## Zn$_3$SSe$_2$ (I$\bar{4}$m2), (001) plane strained biaxially by +0.8%
PBEsol+D3 results
volume: 21 Å³/atom